Computed values

Crystal	Space group	Case	lab value	Method	Remark	Result
CsBr (cesium bromide)	P6₃/mmc	(101̄0) slab, 12.9 Å thick film	bulk CsBr (CsCl type, Pm-3m): band gap 7.3 eV (mostly low-temperature values)	HSE12	-	calculated minimum direct energy gap 5.113 eV
HfSnSe₂Te₂	C2/m	(100) slab, 12.4 Å thick film	-	HSE06	doubtful: it includes the strain energy of another functional's geometry	surface energy σ -0.08 J m⁻²
Ni₃Sn₂	C2/m	arsenic-on-tin substitution (As_Sn) (6-fold site), substitution level 1/12	-	r²SCAN	-	DOS within ~0.4 eV of E_F 0.546 states/eV per atom
Cd₂CuP₂O₈	P1̄	-	-	PBEsol	-	magnetic moment 0.08 μ_B/atom
AgZn4	I4/mmm	neutral Zn vacancy (next to 12 Zn), 25-atom cell, Ag-rich	-	HSE06	doubtful: it includes the strain energy of another functional's geometry	ΔE_f 0.27 eV
MgRh₃B	Amm2	neutral magnesium-on-rhodium antisite defect (Mg_Rh) (14-fold site), vs. pure elements, 30 atoms/cell	-	MACE-MPA-0 (machine-learned potential)	-	ΔE_f 0.39 eV
Mo₇Ni	Im3̄m	-	-	PBEsol	-	lattice constant a 6.185 Å
FrPbBi	Imm2	-	-	r²SCAN	-	calculated minimum direct energy gap 0.756 eV
SiGe	P2₁/m	bismuth-on-silicon substitution (Bi_Si) (next to 1 Ge and 3 Si), substitution level 1/16	-	r²SCAN	-	lattice constant a 5.585 Å; unit-cell parameter b 3.963 Å; lattice constant c 7.894 Å; ⟨d⟩ from the doped site to its 4 NNs 2.670 Å; relative change in mean atomic volume 2.374 %
Li₂Ga₂SeTe₃	C2	-	-	DD-PBE0	-	calculated bandgap 2.60 eV
CaPd₂Au₄	I4/mmm	(101) slab, 4.2 Å thick film	-	r²SCAN	-	avg. NN distance r_NN 2.784 Å; z_max − z_min of the slab's atomic positions 2.523 Å; smallest interatomic separation 2.721 Å
Li₂SrAsH	Cmcm	(100) slab, 4.2 Å thick film	-	SCAN	doubtful: it includes the strain energy of another functional's geometry	surface energy σ 0.71 J m⁻²